First-principles data

Crystal, Case, Functional, Remark, Number of back bonds broken in the simulation cell
"initially bare α-MoO3(010), after adsorbing 1.5 HCl per nm²", 1.29 nm² cell, r2SCAN+rVV10, the slab may be too thin, 0
"ZrN (100) surface, bare before adsorption, with 4.8 × 10¹⁴ I atoms/cm² adsorbed", 0.84 nm² cell, r2SCAN+rVV10, -, 0
initially unpassivated iridium (100) surface with chlorine adsorbed to an areal density of 20.4 atoms/nm², 1.18 nm² cell, r2SCAN+rVV10, "a rebuilt layer, which a real surface needn't reach; r2SCAN+rVV10's magnetism here may be an artefact", 32
"initially bare Ag(111), after adsorbing 1.2 N per nm²", 0.86 nm² cell, r2SCAN+rVV10, -, 0